{"compound": "LiNbS2", "space_group": "P-6m2, #187", "method": "PBE", "density of electronic states g(E) within roughly 0.4 eV on either side of the Fermi level [states/eV per atom]": 0.327}
{"compound": "PdRuCo4Pt2", "space_group": "P2/m, #10", "method": "PBEsol", "V/N [Å³ per atom]": 12.7}
{"compound": "KBiNb2O6", "space_group": "Pmm2, #25", "method": "PBE", "V/N [Å³ per atom]": 13.7}
{"compound": "PdCoO2 delafossite", "method": "PW91", "mean magnitude of the group velocity on the Fermi surface [10⁵ m/s]": 4.547}
{"compound": "ordered Sn0.5Ge1.5SiN4", "space_group": "Imm2, #44", "system": "+2% (001) biaxial strain", "method": "SCAN", "direction-averaged hole mass mh (harmonic mean) [mₑ]": 0.933}
{"compound": "ordered ZnS0.5Se0.25Te0.25", "space_group": "P3m1, #156", "method": "Stillinger-Weber (force field)", "C44 [GPa]": 30.60, "VRH Poisson's ratio": 0.327, "polycrystalline longitudinal sound velocity [km/s]": 5.492, "S-wave velocity of the polycrystalline material [km/s]": 2.784, "Debye temperature derived from elastic moduli [K]": 326.5}
{"compound": "YScN2", "space_group": "Fd-3m, #227", "method": "LDA", "remark": "doubtful: it includes the strain energy of another functional's geometry", "ΔEf [eV/atom]": -2.23}
{"compound": "wurtzite SiC", "system": "-2% (11-20) biaxial strain", "method": "GFN1-xTB (tight binding)", "elastic strain energy [meV/atom]": 13.33, "direction-averaged in-plane stress σip (positive for tension) [GPa]": -9.626}
{"compound": "β-Si3N4", "space_group": "P63/m, #176", "system": "at 4 GPa, initial structure P63", "method": "PBEsol", "H − H(I-43d) [meV/atom]": -62.82}
{"compound": "ordered Hf0.5Zr0.5O2", "space_group": "P21/m, #11", "system": "uniaxially strained by -1% along [100]", "method": "LDA", "remark": "doubtful", "direction-averaged hole mass mh (harmonic mean) [mₑ]": 1.832}
{"compound": "ordered Ba0.5Sr0.5ZrO3", "space_group": "Pmm2, #25", "method": "PBE", "lowest optical-branch frequency at the BZ center (negative for an imaginary mode) [cm⁻¹]": 44.75}
{"compound": "SnGe2S3", "space_group": "P4/mmm", "method": "PBEsol", "V/N [Å³ per atom]": 20.7}